Relaxed structures from a DFT study of an Al vacancy near the interface of Si3N4 on the polar faces of Al0.25Ga0.75N

They can include metastable forms and reference structures, such as a clean host or a free molecule. Learned potentials proposed many of the starting structures, and made any amorphous part.

A periodic cell (Al39Ga110H42N292Si100, charge -3), relaxed in HSE06:
583
Lattice="11.0371 11.4701 0 -11.9201 11.4701 0 -0.3003 -0.2072 23.7841" pbc="T T T"
H -4.196 10.332 0.018
H 7.274 10.318 0.011
N 0.042 6.635 0.527
N -1.721 12.672 0.471
N 9.76 12.673 0.463
N -0.401 18.101 0.528
N -2.304 4.411 0.67
N -2.746 15.882 0.674
N 0.755 3.524 0.829
N 2.124 8.904 0.843
N -0.915 9.684 0.824
N -7.172 11.079 0.766
N 4.306 11.077 0.769
N -4.929 13.451 0.798
N 6.55 13.451 0.787
N -8.087 14.186 0.824
N 3.39 14.186 0.83
N 0.309 14.994 0.835
N -5.829 16.498 0.761
N 5.651 16.497 0.761
N 1.685 20.373 0.839
N -1.353 21.154 0.815
N 3.103 5.81 0.943
N -3.17 7.373 0.914
N -6.233 8.043 0.907
N 5.246 8.045 0.908
N -10.28 11.887 0.923
N 2.661 17.277 0.941
N -3.614 18.847 0.911
N -4.009 10.425 1.003
N 7.469 10.422 0.993
N 1.195 11.889 0.951
Ga -3.18 13.972 1.248
Ga 8.302 13.97 1.244
Ga -1.336 7.859 1.336
Al -2.228 10.971 1.319
Al 9.253 10.97 1.309
Ga -1.777 19.333 1.333
Al 0.414 1.675 1.355
Ga -0.525 4.872 1.39
Ga -3.641 5.574 1.443
Al 4.763 6.271 1.449
Ga 1.791 7.051 1.373
Al 0.84 10.193 1.425
Ga -5.387 11.747 1.432
Ga 6.101 11.748 1.426
Ga -8.563 12.365 1.441
Ga 2.921 12.365 1.438
Al -0.035 13.151 1.359
Ga -6.236 14.661 1.402
Ga 5.25 14.661 1.399
Ga -0.968 16.347 1.396
Ga -4.085 17.049 1.441
Ga 1.351 18.524 1.371
Al 0.401 21.669 1.423
Ga 2.586 4.098 1.456
Ga -4.49 8.632 1.539
Ga 6.991 8.635 1.544
Ga -7.576 9.335 1.497
Ga 3.902 9.33 1.497
Ga 2.14 15.571 1.458
Al 4.322 17.74 1.45
N -2.687 2.521 3.239
N -2.248 10.942 3.23
N 9.225 10.94 3.213
N -3.125 13.991 3.248
N 0.366 1.755 3.26
N -0.515 4.853 3.295
N -1.374 7.845 3.29
N 0.863 10.08 3.328
N -0.081 13.23 3.271
N -0.955 16.322 3.305
N -1.814 19.313 3.281
N 0.425 21.555 3.319
N 2.584 4.059 3.394
N -3.651 5.549 3.362
N -6.652 6.329 3.365
N 4.827 6.335 3.363
N 1.735 7.117 3.362
N -4.526 8.613 3.442
N 6.95 8.618 3.446
N -7.575 9.327 3.413
N 3.899 9.326 3.417
N -5.397 11.677 3.373
N 6.087 11.68 3.366
N -8.428 12.427 3.376
N 3.053 12.428 3.38
N -6.261 14.795 3.354
N 5.222 14.794 3.352
N 2.135 15.529 3.399
N -4.092 17.023 3.359
N 1.293 18.582 3.356
Ga -1.376 1.243 3.936
Al 3.044 5.831 3.924
Ga -0.931 9.649 3.934
Ga 1.246 11.921 3.924
Ga -1.822 12.717 3.944
Ga -4.923 13.488 3.93
Ga 6.563 13.487 3.936
Al 2.6 17.305 3.928
Ga -1.37 21.126 3.931
Ga 0.808 3.522 3.962
Ga -2.269 4.286 3.956
Ga -0.031 6.607 3.995
Ga -3.146 7.342 3.982
Al -6.261 8.082 4.011
Al 5.22 8.082 4.016
Al 2.141 8.855 3.998
Ga -4.026 10.435 3.968
Ga 7.462 10.441 3.975
Ga 4.349 11.148 4.037
Ga -10.226 11.921 3.965
Ga -8.022 14.218 4.012
Ga 3.464 14.23 3.991
Ga 0.362 14.998 3.969
Ga -2.716 15.764 3.954
Al -5.831 16.531 3.971
Al 5.649 16.529 3.976
Ga -0.471 18.088 3.999
Ga -3.583 18.819 3.981
Al 1.699 20.328 3.996
Ga -7.145 11.153 4.062
N 3.004 5.859 5.838
N -5.809 16.525 5.846
N 2.562 17.311 5.844
N -1.395 1.226 5.86
N 0.78 3.567 5.886
N -2.222 4.301 5.897
N -5.367 5.042 5.857
N -0.028 6.569 5.936
N -3.137 7.36 5.912
N -6.273 8.121 5.881
N 5.195 8.137 5.889
N -9.298 8.84 5.869
N 2.166 8.86 5.895
N -0.939 9.655 5.879
N -4.045 10.451 5.908
N 7.42 10.46 5.917
N -10.221 11.937 5.911
N 1.253 11.936 5.892
N -1.821 12.703 5.891
N -4.924 13.435 5.888
N 6.544 13.432 5.897
N -8.028 14.217 5.943
N 3.453 14.223 5.927
N 0.333 15.02 5.919
N -2.666 15.777 5.898
N -0.469 18.036 5.939
N -3.583 18.837 5.906
N -1.396 21.127 5.854
N -7.111 11.132 6.001
N 4.368 11.134 5.982
Ga -2.703 2.491 6.529
Ga 2.562 4.056 6.515
Al -0.486 4.8 6.536
Ga -3.597 5.554 6.506
Ga -6.701 6.321 6.52
Ga 4.775 6.326 6.517
Al 1.724 7.098 6.494
Ga -1.362 7.875 6.54
Ga -4.501 8.643 6.509
Ga 6.982 8.651 6.509
Al -7.588 9.355 6.513
Al 3.898 9.368 6.525
Ga -2.265 10.92 6.545
Ga 9.225 10.926 6.549
Al -5.364 11.685 6.522
Al 6.111 11.687 6.535
Ga -3.159 13.976 6.519
Ga -6.251 14.736 6.526
Ga 5.23 14.73 6.538
Ga 2.129 15.528 6.529
Al -0.936 16.285 6.53
Ga -4.045 17.04 6.5
Al 1.287 18.577 6.506
Ga 0.378 1.747 6.599
Ga -10.646 10.146 6.599
Ga 0.833 10.15 6.552
Ga 3.013 12.439 6.567
Ga -0.058 13.215 6.562
Ga -1.8 19.367 6.552
Ga -8.503 12.434 6.703
N 0.254 1.877 8.441
N -0.495 4.85 8.42
N -3.65 5.555 8.438
N 1.726 7.115 8.381
N -4.524 8.621 8.449
N 6.941 8.635 8.449
N -7.537 9.292 8.388
N 3.921 9.338 8.412
N -5.297 11.678 8.405
N 6.087 11.688 8.435
N -0.929 16.264 8.421
N -4.086 17.039 8.429
N 1.309 18.519 8.385
N 0.371 21.451 8.446
N -2.77 2.514 8.457
N 2.619 4.041 8.46
N -6.643 6.303 8.476
N 4.828 6.335 8.471
N -1.375 7.932 8.478
N 0.851 10.198 8.522
N -2.244 10.92 8.491
N 9.208 10.922 8.492
N 2.98 12.47 8.526
N -0.025 13.175 8.528
N -3.156 13.981 8.454
N -6.226 14.812 8.464
N 5.173 14.757 8.492
N 2.168 15.463 8.483
N -1.843 19.364 8.478
N -8.258 12.541 8.607
Ga -2.263 4.301 9.023
Ga -0.042 6.619 9.03
Ga -3.161 7.356 9.022
Al -6.253 8.08 9.031
Al 5.225 8.101 9.031
Ga -7.089 11.092 8.976
Al -7.964 14.302 9.047
Ga -2.723 15.791 9.028
Ga -0.474 18.1 9.019
Ga -3.603 18.839 9.021
Ga -1.354 1.256 9.101
Ga 0.846 3.488 9.12
Al -5.367 5.029 9.054
Ga 3.017 5.822 9.092
Ga -9.34 8.876 9.105
Ga 2.157 8.863 9.112
Ga -4.024 10.402 9.086
Ga 7.443 10.419 9.079
Ga 4.314 11.137 9.066
Ga -1.836 12.713 9.111
Ga -4.946 13.471 9.087
Ga 6.53 13.473 9.093
Al 3.451 14.227 9.106
Ga 0.396 14.995 9.13
Al -5.797 16.535 9.052
Ga 2.584 17.274 9.095
Ga -0.914 9.702 9.197
Al 1.274 11.929 9.167
Ga -1.303 21.204 9.182
N -5.351 4.999 10.95
N -3.138 7.382 10.932
N -6.268 8.079 10.923
N 5.206 8.1 10.918
N -7.213 11.018 10.922
Ga -8.632 12.381 10.87
N -5.802 16.485 10.937
N -3.588 18.852 10.933
N -2.283 4.314 10.955
N 2.961 5.845 11.038
N -0.021 6.655 10.957
N -4.055 10.409 11.042
N 7.424 10.416 11.046
N 4.261 11.055 11.007
N 3.452 14.235 11.007
N -8.02 14.261 10.951
N -2.737 15.785 10.953
N 2.524 17.303 11.045
N -0.462 18.111 10.95
N -1.43 1.3 11.052
N 0.822 3.509 11.127
N -9.302 8.802 11.092
N 2.174 8.814 11.082
N 1.238 11.926 11.089
N -1.862 12.769 11.054
N -4.899 13.444 11.059
N 6.581 13.452 11.066
N 0.369 14.968 11.128
N -0.931 9.762 11.218
N -1.369 21.216 11.211
Ga -0.5 4.86 11.514
N -10.276 11.948 11.508
Ga -0.964 16.343 11.518
Al -2.696 2.574 11.576
Ga -3.612 5.615 11.581
Ga -6.698 6.271 11.562
Ga 4.775 6.278 11.555
Ga -1.384 7.903 11.607
Ga -4.504 8.6 11.572
Ga 6.983 8.605 11.562
Al -7.565 9.274 11.593
Al 3.923 9.274 11.6
Ga -5.503 11.63 11.582
Ga 6.026 11.64 11.593
Al -0.101 13.182 11.643
Al -3.157 14.05 11.574
Ga 5.222 14.7 11.626
Ga -4.078 17.093 11.579
Ga -1.823 19.383 11.592
Al 0.337 1.721 11.697
Al 1.67 7.069 11.675
Ga 9.151 11.026 11.708
Ga 3.028 12.438 11.705
Ga -6.273 14.698 11.654
Al 1.226 18.549 11.675
Ga 2.604 4.028 11.776
Ga -2.374 11.035 11.766
Ga 2.152 15.53 11.782
Ga -10.526 10.147 11.886
Ga 0.931 10.121 11.862
H -0.202 12.978 13.223
H -0.04 1.74 13.267
H 3.254 12.581 13.291
N -2.588 2.952 13.391
N -5.857 11.346 13.4
N 5.651 11.494 13.431
N -2.986 14.418 13.381
N -0.682 5.194 13.454
N -3.401 5.764 13.5
N -6.471 6.083 13.463
N 4.975 6.158 13.455
N -1.493 7.81 13.502
N -4.507 8.257 13.459
N 6.977 8.3 13.459
N -1.139 16.663 13.451
N -3.855 17.247 13.497
N -1.933 19.276 13.496
N 1.387 7.163 13.552
N -7.429 8.651 13.568
N 4.046 8.727 13.56
H -7.84 12.832 13.594
N 0.953 18.582 13.559
N 2.964 4.279 13.658
N 5.119 14.599 13.742
N -6.302 14.742 13.672
N 2.495 15.73 13.666
N 1.556 9.84 13.821
N -2.932 11.472 13.804
N 8.568 11.481 13.821
H -0.013 4.532 13.871
Si -2.329 4.559 13.929
H -7.218 9.593 13.936
H 4.241 9.665 13.942
N -9.908 9.765 13.871
H 6.093 14.854 13.943
H -5.34 14.97 13.918
Si -2.785 16.036 13.921
H -0.477 15.996 13.867
Si -3.09 7.402 14.008
Si -5.998 7.598 14.047
Si 5.476 7.647 14.036
Si -3.53 18.885 14
Si -0.219 6.833 14.111
Si -0.662 18.302 14.107
Si -7.34 16.137 14.186
Si 4.096 16.108 14.218
H 0.431 2.675 14.285
Si 2.375 8.357 14.311
Si -6.542 12.714 14.321
H -0.014 14.117 14.301
Si 1.938 19.78 14.332
H -2.196 10.986 14.355
H 9.312 10.983 14.353
Si -4.574 11.192 14.481
Si 6.954 11.195 14.493
Si 5.17 12.822 14.457
Si -3.157 13.193 14.555
Si 8.399 13.194 14.567
N 0.57 3.39 15.024
N 0.092 14.847 15.016
Si 2.196 3.893 15.119
Si -10.562 10.586 15.127
Si 0.88 10.609 15.114
N -4.752 12.848 15.073
Si 1.713 15.364 15.127
N 6.814 12.858 15.165
N -10.387 12.264 15.382
N 1.062 12.28 15.389
N -0.821 10.649 15.538
N -1.236 22.113 15.542
N -2.261 4.321 15.6
N -2.736 15.795 15.592
N -3.018 7.849 15.718
N -8.547 14.199 15.728
N 2.91 14.207 15.718
N -3.463 19.329 15.716
N -1.38 1.841 15.774
N -5.791 7.636 15.764
N 5.678 7.668 15.753
N -4.897 10.174 15.803
N 6.581 10.185 15.796
N -7.294 11.866 15.827
N 4.208 11.944 15.774
N -1.868 13.304 15.763
N -0.384 6.787 15.87
N -7.215 16.306 15.938
N -0.837 18.254 15.868
Si -0.848 3.459 16.022
N -8.671 8.019 16.034
N 2.799 8.062 16.008
Si -1.336 14.921 16.017
N 4.243 16.297 15.953
Si -0.089 0.808 16.117
Si -0.576 12.283 16.126
Si 2.566 12.646 16.147
H -2.41 5.118 16.2
Si -8.889 12.629 16.159
H -2.887 16.593 16.191
N 1.956 5.25 16.26
Si -4.45 8.588 16.288
Si 7.028 8.594 16.287
N 1.487 16.706 16.265
Si -1.674 7.58 16.745
Si 4.364 7.937 16.745
Si -2.118 19.058 16.745
Si -7.103 7.909 16.763
N -10.185 10.027 16.785
N 1.274 10.034 16.756
Si -6.227 10.842 16.789
Si 5.261 10.87 16.776
Si -7.372 14.809 16.824
Si 4.077 14.808 16.844
H -5.557 13.463 16.859
H 5.958 13.522 16.923
Si 3.454 5.388 17.047
Si 0.499 5.746 17.002
Si 0.031 17.213 17.004
Si 2.983 16.856 17.061
Si -0.377 10.207 17.154
Si -0.801 21.676 17.159
Si 2.502 9.169 17.442
N -7.225 9.535 17.422
N 4.235 9.583 17.385
N -0.411 4.217 17.472
Si -8.963 9.146 17.457
N -0.878 15.676 17.464
N -6.221 13.813 17.559
N 5.236 13.828 17.582
H -4.672 6.05 17.701
H -5.116 17.529 17.695
N -1.18 8.915 17.792
N -9.348 12.835 17.799
N 2.143 12.817 17.798
N -1.619 20.386 17.793
N -0.151 0.32 17.86
N -2.079 6.434 17.945
N 4.053 6.707 17.948
N -0.607 11.792 17.86
N -2.524 17.909 17.944
N -4.392 8.757 18.011
N 7.077 8.773 18.006
N -5.069 11.581 18.039
N 6.399 11.594 18.036
N 3.612 18.15 17.966
N 3.522 4.01 18.065
N 3.044 15.468 18.068
H -9.918 12.108 18.202
H 1.566 12.089 18.189
N 0.602 6.746 18.441
N 0.157 18.206 18.443
H -3.173 13.608 18.496
H 8.322 13.614 18.483
Si -3.994 17.47 18.647
Si -3.549 5.995 18.65
Si -4.112 10.351 18.73
Si 7.366 10.364 18.73
Si -9.245 14.212 18.788
Si 2.223 14.195 18.8
Si -1.416 3.893 18.903
Si -1.871 15.36 18.904
N -1.834 2.212 18.984
Si -6.003 12.751 18.989
Si 5.463 12.751 19.009
N -2.289 13.678 18.992
N -3.126 4.431 19.198
Si -0.911 6.514 19.224
N -9.373 8.832 19.2
N 2.105 8.848 19.184
N -3.573 15.907 19.197
Si -1.358 17.983 19.226
Si -1.114 0.688 19.271
Si -1.568 12.155 19.28
N -2.506 10.667 19.364
N 8.974 10.674 19.358
Si -1.373 9.296 19.488
Si -1.812 20.769 19.488
Si -4.982 8.12 19.57
Si 6.497 8.13 19.566
Si 4.269 6.282 19.663
Si 3.827 17.744 19.677
N 1.295 3.038 19.818
Si 1.6 7.267 19.783
N -6.939 11.415 19.807
N 4.535 11.411 19.813
N 0.848 14.497 19.826
Si 1.156 18.728 19.791
N -0.552 4.982 19.935
N -0.998 16.445 19.931
N -8.128 13.778 19.996
N 3.359 13.768 19.992
N -6.499 16.385 20.031
N 4.979 16.373 20.033
N 2.561 5.866 20.126
N -3.983 6.857 20.105
N -6.586 7.918 20.13
N 4.891 7.931 20.119
N 2.114 17.323 20.133
N -4.426 18.337 20.099
N -1.582 7.774 20.171
N -4.843 9.747 20.171
N 6.636 9.758 20.169
N -5.534 13.963 20.211
N 5.949 13.955 20.224
N -2.024 19.245 20.172
Si -4.377 4.055 20.292
Si -4.823 15.529 20.289
N -0.028 9.89 20.44
Si -9.76 10.06 20.427
Si 1.716 10.062 20.424
N -9.782 11.786 20.365
N 1.692 11.788 20.365
N -0.47 21.36 20.444
Si 1.121 4.66 20.465
Si 0.675 16.126 20.466
Si -6.696 9.745 20.648
Si 4.782 9.745 20.65
Si -8.149 12.21 20.648
Si -7.033 14.844 20.606
Si 4.449 14.836 20.614
Si 3.325 12.204 20.657
Si 1.131 1.605 20.899
Si 0.681 13.069 20.908
N -0.489 0.94 20.995
H -0.387 10.703 20.954
N -0.936 12.404 21.001
H -0.825 22.178 20.952
Si -2.788 7.372 21.318
H 0.148 8.223 21.348
Si -3.231 18.845 21.317
N 0.696 7.365 21.399
N 0.25 18.828 21.403
H -0.293 19.689 21.352
N -8.336 9.889 21.519
N 3.14 9.891 21.518
Si -4.219 10.088 21.767
Si 7.262 10.094 21.765
N -4.131 4.321 22.031
N -3.548 11.743 22.024
N 7.934 11.747 22.019
N -4.574 15.79 22.029
N 0.771 4.831 22.179
N -1.935 6.029 22.211
N -3.279 8.74 22.174
N 8.196 8.742 22.171
N 0.323 16.295 22.18
N -2.381 17.498 22.21
N -5.947 10.151 22.252
N 5.53 10.152 22.252
N -7.849 12.413 22.326
N 3.622 12.41 22.334
N -7.41 15.116 22.265
N 4.067 15.111 22.27
Si -1.663 1.256 22.376
N 1.669 2.303 22.386
N -1.369 3.036 22.377
H -6.015 6.134 22.39
H 5.47 6.139 22.392
H -4.351 12.286 22.355
H 7.133 12.29 22.356
Si -2.112 12.723 22.382
N 1.223 13.767 22.395
N -1.815 14.502 22.382
Si -0.169 6.24 22.492
Si -0.614 17.707 22.495
Si -2.521 4.404 22.686
Si -2.966 15.874 22.687
Si -7.426 10.832 22.803
Si 4.052 10.829 22.806
Si -6.157 16.218 22.792
Si 5.323 16.216 22.793
Si 0.371 3.35 22.893
Si -8.498 13.883 22.89
Si 2.978 13.882 22.896
Si -0.078 14.818 22.897
H 1.893 8.686 23.607
H -1.262 9.458 23.587
H 1.455 20.157 23.604
H -1.692 20.929 23.577
H -3.521 7.328 23.689
H -6.506 7.889 23.672
H 4.975 7.891 23.674
H -3.969 18.804 23.687
